K2TaNbO6 [P4/mmm] | SevenNet-l3i5 (machine-learned potential) | Voigt–Reuss–Hill shear modulus: 108.3 GPa | modulus of elasticity (Hill average): 270.6 GPa | elastic stiffness coefficient c$_{11}$: 393.8 GPa | elastic stiffness coefficient c$_{12}$: 72.72 GPa | elastic stiffness coefficient c$_{13}$: 72.33 GPa | elastic stiffness coefficient c$_{33}$: 393.2 GPa
cubic AgAu [Pm$\bar{3}$m] | PBE+SOC (remark: doubtful: it includes the strain energy of another functional's geometry) | formation enthalpy: 0.0 eV per atom; vs experiment: Ag0.5Au0.5 (alloy, Fm-3m): formation enthalpy -0.95 kcal/mol, or -0.0412 eV/atom (solid solution)
tetragonal MoNiCa$_2$Sb$_4$ [P$\bar{4}$m2], pressure: 6 GPa | DFT-PBE | lattice parameter a: 4.238 angstrom | c lattice constant: 9.960 angstrom | mass density: 6.701 g/cm³ | average nearest-neighbor distance: 2.855 angstrom | mean distance d$_{avg}$ of the 8 nearest atoms from the Ni site: 2.814 angstrom
hexagonal AlBN$_2$ [P$\bar{6}$m2], pressure: 1 GPa | PBE+D3(BJ) | lattice parameter a: 2.864 angstrom | c lattice constant: 6.598 angstrom | mass density: 2.331 g/cm³ | average nearest-neighbor distance: 1.654 angstrom | shortest center-to-vertex distance in the Al coordination polyhedron: 1.654 angstrom | largest Al–ligand distance in the first coordination shell: 1.654 angstrom
Hg2AsF [R3m], at 2 GPa | DFT-PBEsol | electronic density of states near the Fermi level (within about 0.2 eV): 0.219 states/eV per atom | average Fermi velocity: 5.215 10⁵ m/s
rhombohedral Bi$_4$Se$_3$ [R$\bar{3}$m] | PET-OMat-S (machine-learned potential) | formation enthalpy: -0.2 eV per atom
tetragonal Pd$_6$ZrCaB [P4mm] | DFT-PBE (remark: doubtful: it includes the strain energy of another functional's geometry) | formation enthalpy: -0.6 eV per atom
tetragonal Al$_3$CuNiRu [P4mm] | DFT-PBEsol | cell volume per atom: 13 Å^3/atom
trigonal ordered Hg$_{0.25}$Zn$_{0.75}$S$_{0.875}$Se$_{0.125}$ [P3m1], biaxial ε$_∥$ = -2%, (11$\bar{2}$0) plane | PBE+U | calculated E$_g$: 0.9 eV
trigonal Ca$_2$Mg$_4$SbBi$_3$ [P3m1] | PET-OMAD-S (machine-learned potential) | elastic stiffness coefficient c$_{44}$: 26.54 GPa | Poisson's ratio from the Hill-averaged bulk and shear moduli: 0.230 | longitudinal wave velocity of the polycrystalline aggregate: 3.635 km/s | transverse elastic wave velocity in the polycrystal: 2.151 km/s | elastic Debye temperature θ$_D$: 231.0 K
orthorhombic ordered Ge$_{0.5}$Si$_{0.5}$O$_2$ [Cmmm], biaxially strained by +3% in the (001) plane, cell otherwise fixed | rigid-ion Morse (force field) | strain energy per atom: 27.00 meV/atom | mean in-plane normal stress in the tension-positive convention: 14.53 GPa
monoclinic vanadium dioxide [P2$_1$/c] | r2SCAN+D3(BJ)-ATM | electronic density of states near the Fermi level (within about 0.4 eV): 0.315 states/eV per atom | spin polarization around the Fermi energy: 99.98 % | maximum atom-resolved spin moment: 0.855 Bohr magnetons
SiSn [Fm-3m] | DFT (r2SCAN) | mass density: 5.502 g/cm³ | average nearest-neighbor distance: 2.808 angstrom | lattice parameter a: 5.617 angstrom | min. NN distance for Sn: 2.808 angstrom
rhombohedral ordered HgS$_{0.5}$Te$_{0.5}$ [R3m] | Stillinger-Weber (force field) | cell volume per atom: 29 Å^3/atom
rhombohedral potassium niobium oxide | DFT-PBEsol | frequency of the lowest Γ-point optical mode (negative values denote imaginary frequencies): 179.3 cm-1
orthorhombic InSc$_2$N$_3$ [Immm], ε = -3.6% along [100], all other strain components zero | DFT (LDA) | CBM effective mass: 0.38 m_0
Hf2ZrSe6 [P-3m1], -1% biaxial strain in the (0001) plane | PBE+D3(BJ) | cell volume per atom: 24 Å^3/atom
hexagonal Nb$_2$TaC$_3$ [P$\bar{6}$m2] | DFT-PBEsol | mass density: 8.632 g/cm³ | average nearest-neighbor distance: 2.129 angstrom | lattice parameter a: 3.687 angstrom | c lattice constant: 13.16 angstrom | mean distance d$_{avg}$ of the 4 nearest atoms from the C site: 2.144 angstrom
delafossite PdCoO2 [R-3m], -4.5% uniaxial strain along [1-100] | DFT-PBEsol | mean transverse normal strain: 1.264 %
3R-tungsten disulphide [R3m], biaxial ε$_∥$ = -1.5%, (0001) plane | GW (G0W0@PBE) | calculated E$_g$: 1.3 eV; vs experiment: unstrained WS2 (3R, R3m): optical gap 2.07 eV
YCoB4 [Pbam] | DFT-PBE | cell volume per atom: 9 Å^3/atom
trigonal NbWSe$_2$Te$_2$ [P3m1] | PBE+D3(BJ) | lattice parameter a: 3.451 angstrom | c lattice constant: 13.20 angstrom | mass density: 8.412 g/cm³ | average nearest-neighbor distance: 2.631 angstrom
orthorhombic Cu$_3$Ni [Cmmm], pressure: 1.5 GPa | vdW-DF-cx | electronic density of states near the Fermi level (within about 0.2 eV): 0.505 states/eV per atom | average Fermi velocity: 5.525 10⁵ m/s
tetragonal ordered Hf$_{0.75}$Zr$_{0.25}$O$_2$ [I$\bar{4}$2m], biaxial ε$_∥$ = +3%, (100) plane | DFT-PBEsol | cell volume per atom: 11 Å^3/atom